We ran r2SCAN+rVV10 on the reaction PH* → P* + H* (decomposition of an adsorbed fragment; the group's H moves to a surface Si atom that is two bonds from its site) bridging the two atoms of one dimer (Si and Si) on clean Si(001)-(2×1) apart from the reaction site (lateral cell area of 2.36 nm²) and found that its TS distance between the H and Si atoms that become bonded is 1.68 Å, its transition-state interatomic distance of the P–H bond broken in the reaction is 2.05 Å and its lower bound on the magnitude of the imaginary frequency at the transition state is 770 cm⁻¹.